quartz (silica) (No. 154), V_O–C_Si pair, net spin 0 μB at charge -2 and 1 μB at charge -3, in a metastable form at charge -2 / HSE06 (remark: it has rearranged away from the named sites; an unsure charge correction; one vibration describes it poorly; from an extrapolated curve; such barriers missed their lab check, and real ones can be far lower) / activation barrier for capture of an electron at charge -2, Marcus model 0.66 eV